Calculated properties

We ran rVV10 on a two-dimensional structure of NiPS₄ [C2/m] (thickness of 2 layers) and found that its mean nearest-neighbor separation is 2.107 Å, its thickness d from the bottommost to the topmost atom is 9.448 Å and its average spacing between neighboring layers is 5.936 Å. When ZrNi₄As₂ (001) [P4₂/mnm] (film thickness 9.3 Å) is calculated with DFT-PBEsol, the mean nearest-neighbor separation is 2.371 Å, the z_max − z_min of the slab's atomic positions is 7.751 Å and the shortest interatomic distance is 2.270 Å. When the (11-20) surface of BaAlSi [P-6m2] (4.3 Å film) is calculated with DFT-r2SCAN, the mean nearest-neighbor separation is 2.739 Å, the z_max − z_min of the slab's atomic positions is 2.515 Å and the shortest interatomic distance is 2.367 Å. When a two-dimensional structure of ordered Sn₀.₅Ge₀.₅Se₂ [P2/m] (thickness of 2 layers) is calculated with PBE+D3(BJ), the mean nearest-neighbor separation is 2.613 Å, the thickness d from the bottommost to the topmost atom is 9.102 Å and the average spacing between neighboring layers is 5.952 Å. When the (010) surface of Fe5Co [Cmmm] (4.0 Å film) is calculated with DFT-PBE, the mean nearest-neighbor separation is 2.406 Å, the z_max − z_min of the slab's atomic positions is 1.989 Å and the shortest interatomic distance is 2.328 Å. When ordered Zr₀.₅Ti₀.₅C (010) [Pmmn] (film thickness 4.8 Å) is calculated with DFT-PBEsol, the mean nearest-neighbor separation is 1.858 Å, the z_max − z_min of the slab's atomic positions is 3.554 Å and the shortest interatomic distance is 1.663 Å. We ran PBE+D3(BJ) on a sheet of CdPb3O4 [P4mm] (2 layers) and found that its mean nearest-neighbor separation is 2.308 Å, its thickness d from the bottommost to the topmost atom is 15.37 Å and its average spacing between neighboring layers is 8.938 Å. We ran DFT-PBE on BaCuCoAs₂ (100) [I-4m2] (film thickness 4.1 Å) and found that its mean nearest-neighbor separation is 2.473 Å, its z_max − z_min of the slab's atomic positions is 4.062 Å and its shortest interatomic distance is 2.265 Å. When La₂ScAlO₆ (11-20) [R-3] (film thickness 8.3 Å) is calculated with DFT-PBEsol, the mean nearest-neighbor separation is 1.997 Å, the z_max − z_min of the slab's atomic positions is 7.475 Å and the shortest interatomic distance is 1.823 Å. When the (010) surface of MgCd3O4 [Amm2] (4.3 Å film) is calculated with DFT-r2SCAN, the mean nearest-neighbor separation is 2.046 Å, the z_max − z_min of the slab's atomic positions is 3.202 Å and the shortest interatomic distance is 1.915 Å. We ran PBE+D3(BJ) on a two-dimensional structure of BiSbS₃ [R3m] (1-layer slab) and found that its mean nearest-neighbor separation is 2.734 Å, its thickness d from the bottommost to the topmost atom is 6.581 Å and its a-axis lattice constant is 3.931 Å. When the (110) surface of PdSe2 [Pa-3] (6.6 Å film) is calculated with DFT-PBE, the mean nearest-neighbor separation is 2.434 Å, the z_max − z_min of the slab's atomic positions is 6.394 Å and the shortest interatomic distance is 2.380 Å. When the (110) surface of PdPt2Ni [Pmmm] (6.7 Å film) is calculated with DFT-PBE, the mean nearest-neighbor separation is 2.663 Å, the z_max − z_min of the slab's atomic positions is 4.659 Å and the shortest interatomic distance is 2.615 Å. We ran DFT-PBE on ZrNbCN (110) [P4/mmm] (film thickness 4.6 Å) and found that its mean nearest-neighbor separation is 2.177 Å, its z_max − z_min of the slab's atomic positions is 2.295 Å and its shortest interatomic distance is 2.101 Å. We ran DFT-PBEsol on MnFe₂Ni₃ (001) [P2/m] (film thickness 12.2 Å) and found that its mean nearest-neighbor separation is 2.432 Å, its z_max − z_min of the slab's atomic positions is 10.25 Å and its shortest interatomic distance is 2.414 Å. When a two-dimensional structure of GaTeCl [Pnnm] (thickness of 3 layers) is calculated with PBE+D3(BJ), the mean nearest-neighbor separation is 2.352 Å, the thickness d from the bottommost to the topmost atom is 19.56 Å and the average spacing between neighboring layers is 7.188 Å. When the (10-10) surface of wurtzite AlN [P63mc] (13.5 Å film) is calculated with DFT-PBEsol, the mean nearest-neighbor separation is 1.856 Å, the z_max − z_min of the slab's atomic positions is 11.64 Å and the shortest interatomic distance is 1.774 Å. When the (110) surface of Fe2PtPd [Pmmm] (4.3 Å film) is calculated with DFT-PBEsol, the mean nearest-neighbor separation is 2.505 Å, the z_max − z_min of the slab's atomic positions is 2.282 Å and the shortest interatomic distance is 2.460 Å. We ran DFT-PBEsol on Si₂CGe (11-20) [P3m1] (film thickness 5.2 Å) and found that its mean nearest-neighbor separation is 2.058 Å, its z_max − z_min of the slab's atomic positions is 4.707 Å and its shortest interatomic distance is 1.789 Å. When ScZrGa₂ (110) [Pmmm] (film thickness 7.2 Å) is calculated with DFT-PBEsol, the mean nearest-neighbor separation is 2.817 Å, the z_max − z_min of the slab's atomic positions is 5.007 Å and the shortest interatomic distance is 2.738 Å. When LuGa₃ (111) [Pm-3m] (film thickness 7.2 Å) is calculated with DFT-r2SCAN, the mean nearest-neighbor separation is 2.854 Å, the z_max − z_min of the slab's atomic positions is 5.029 Å and the shortest interatomic distance is 2.788 Å. When the (0001) surface of ilmenite-type LiTaO3 [R-3] (4.8 Å film) is calculated with DFT-PBE, the mean nearest-neighbor separation is 1.941 Å, the z_max − z_min of the slab's atomic positions is 3.135 Å and the shortest interatomic distance is 1.937 Å. We ran DFT-PBE on the (10-10) surface of MnZnTe2 [P-3m1] (14.2 Å film) and found that its mean nearest-neighbor separation is 2.810 Å, its z_max − z_min of the slab's atomic positions is 13.43 Å and its shortest interatomic distance is 2.771 Å. When a slab model of the (001) surface of Sr₂AuC (around 10 angstroms thick, outermost gold swapped out for aluminum) is calculated with DFT-PBEsol, the mean nearest-neighbor separation is 2.460 Å, the thickness d from the bottommost to the topmost atom is 9.434 Å and the nearest-neighbour distance from a substitution site to the rest of the slab is 1.906 Å.